Compound; Symmetry; Case; Functional; Result
ordered Cd0.5Zn0.5S0.5Se0.5(11-20) slab; P3m1, #156; d_slab = 6.1 Å; PBE; "mean nearest-neighbour distance 2.406 Å; slab thickness d between the centres of the outermost atoms 4.691 Å; minimum interatomic distance 2.292 Å"
ordered Zr0.5Ti0.5Si(100) slab; Pmn21, #31; d_slab = 7.5 Å; PBE; "mean nearest-neighbour distance 2.506 Å; slab thickness d between the centres of the outermost atoms 5.753 Å; minimum interatomic distance 2.385 Å"
nickel tin antimonide Ni3Sn2Sb2; C2/m, #12; (001) facet, d_slab = 10.4 Å; PBE; "mean nearest-neighbour distance 2.579 Å; slab thickness d between the centres of the outermost atoms 8.469 Å; minimum interatomic distance 2.484 Å"
ordered NiGe0.5Si0.5(100) slab; Pmn21, #31; d_slab = 10.2 Å; PBE; "mean nearest-neighbour distance 2.300 Å; slab thickness d between the centres of the outermost atoms 8.616 Å; minimum interatomic distance 2.239 Å"
zirconium platinum silicide ZrPtSi; Pnma, #62; (001) facet, d_slab = 7.6 Å; PBE; "mean nearest-neighbour distance 2.574 Å; slab thickness d between the centres of the outermost atoms 6.189 Å; minimum interatomic distance 2.451 Å"
NbMo; -; (100) film, about 8 Å thick, with Ta for the outermost Mo; PBE; "mean nearest-neighbour distance 2.709 Å; thickness t measured between outermost atomic centres 6.211 Å; substituent–host NN distance in the slab 2.681 Å"
rock-salt indium(III) nitride(001) slab; -; d_slab = 9.3 Å; PBEsol; "mean nearest-neighbour distance 2.302 Å; slab thickness d between the centres of the outermost atoms 6.939 Å; minimum interatomic distance 2.299 Å"
In4Te2SeS; Pm; sheet, 2 layers; PBE+D3(BJ); "mean nearest-neighbour distance 2.669 Å; thickness t measured between outermost atomic centres 14.45 Å; average layer-to-layer distance 8.618 Å"
La-Sn compound LaSn2; Cmmm, #65; (100) facet, d_slab = 9.1 Å; PBEsol; "mean nearest-neighbour distance 3.085 Å; slab thickness d between the centres of the outermost atoms 7.543 Å; minimum interatomic distance 2.959 Å"
lanthanum nickel borocarbide(100) slab; I4/mmm, #139; d_slab = 3.8 Å; PBEsol; "mean nearest-neighbour distance 1.818 Å; slab thickness d between the centres of the outermost atoms 1.913 Å; minimum interatomic distance 1.464 Å"
antimony tribromide; R-3, #148; atomically thin sheet, 3L; r²SCAN+D3(BJ); "mean nearest-neighbour distance 2.611 Å; thickness t measured between outermost atomic centres 16.08 Å; average layer-to-layer distance 6.406 Å"
zirconium titanium nitride ZrTi2N3; Immm, #71; (010) facet, d_slab = 6.6 Å; PBE; "mean nearest-neighbour distance 2.106 Å; slab thickness d between the centres of the outermost atoms 4.530 Å; minimum interatomic distance 2.025 Å"
ordered Ta0.5Nb0.5C(110) slab; P4/mmm, #123; d_slab = 8.9 Å; PBEsol; "mean nearest-neighbour distance 2.127 Å; slab thickness d between the centres of the outermost atoms 6.774 Å; minimum interatomic distance 2.032 Å"
zirconium titanium oxide ZrTi2O; Cmmm, #65; (100) facet, d_slab = 7.0 Å; PBE; "mean nearest-neighbour distance 2.144 Å; slab thickness d between the centres of the outermost atoms 4.932 Å; minimum interatomic distance 2.069 Å"
magnesium telluride MgTe3; P-421m, #113; (100) facet, d_slab = 3.9 Å; PBEsol; "mean nearest-neighbour distance 2.761 Å; slab thickness d between the centres of the outermost atoms 2.780 Å; minimum interatomic distance 2.670 Å"
Ta-Mn-Al compound TaMn2Al; Fm-3m, #225; (110) facet, d_slab = 8.4 Å; PBEsol; "mean nearest-neighbour distance 2.530 Å; slab thickness d between the centres of the outermost atoms 6.453 Å; minimum interatomic distance 2.496 Å"
γ-indium monoselenide; R3m, #160; atomically thin sheet, 2L; PBE+D3(BJ); "mean nearest-neighbour distance 2.662 Å; thickness t measured between outermost atomic centres 13.70 Å; average layer-to-layer distance 8.324 Å"
ordered Cd0.5Zn0.5O(100) slab; Pmn21, #31; d_slab = 6.8 Å; PBEsol; "mean nearest-neighbour distance 1.963 Å; slab thickness d between the centres of the outermost atoms 5.353 Å; minimum interatomic distance 1.876 Å"
wurtzite AlN; P63mc; (10-10) surface, 10.8 Å film; PBE; "mean nearest-neighbour distance 1.848 Å; slab thickness d between the centres of the outermost atoms 8.939 Å; minimum interatomic distance 1.773 Å"
BiSbI6; P312, #149; atomically thin sheet, 2L; r²SCAN+D3(BJ); "mean nearest-neighbour distance 3.041 Å; thickness t measured between outermost atomic centres 10.63 Å; average layer-to-layer distance 7.043 Å"
sodium iridium oxide Na4IrO4; I4/m, #87; (001) facet, d_slab = 4.7 Å; PBEsol; "mean nearest-neighbour distance 2.072 Å; slab thickness d between the centres of the outermost atoms 2.305 Å; minimum interatomic distance 1.920 Å"
hafnium nickel phosphide Hf4NiP; P4/mcc, #124; (101) facet, d_slab = 4.0 Å; PBEsol; "mean nearest-neighbour distance 2.586 Å; slab thickness d between the centres of the outermost atoms 2.579 Å; minimum interatomic distance 2.409 Å"
tantalum iridium silicide TaIrSi2; Pmn21, #31; (100) facet, d_slab = 6.2 Å; PBE; "mean nearest-neighbour distance 2.461 Å; slab thickness d between the centres of the outermost atoms 4.453 Å; minimum interatomic distance 2.347 Å"
CsCl-type ZnTi(110) slab; -; d_slab = 4.4 Å; PBEsol; "mean nearest-neighbour distance 2.586 Å; slab thickness d between the centres of the outermost atoms 3.025 Å; minimum interatomic distance 2.528 Å"